{"compound": "La2PdPtGa2N2", "space_group": "#115", "system": "superlattice with 1/1 periodicity", "method": "PET-OMat-S (machine-learned potential)", "ΘD (elastic) [K]": 295.1}
{"compound": "TaNbCr3Co", "space_group": "#10", "system": "superlattice with 1/1 periodicity", "method": "MACE-MPA-0 (machine-learned potential)", "average volume per atom [Å³/atom]": 14}
{"compound": "TiNbCo4", "space_group": "#216", "system": "superlattice with 1/1 periodicity", "method": "vdW-DF-cx", "remark": "doubtful: it includes the strain energy of another functional's geometry", "formation energy [eV/atom]": -0.3}
{"compound": "ordered Al0.5Ga0.5N", "space_group": "#156", "system": "superlattice with 3/3 periodicity", "method": "HSE06", "G_Hill [GPa]": 123.7, "Young's modulus E in the Hill approximation [GPa]": 311.1, "Poisson's ratio νH in the Hill approximation": 0.258, "hardness (Vickers, empirical estimate) [GPa]": 18.68, "polycrystalline longitudinal elastic wave velocity vl [km/s]": 8.916, "transverse sound velocity vt of the polycrystalline aggregate [km/s]": 5.093}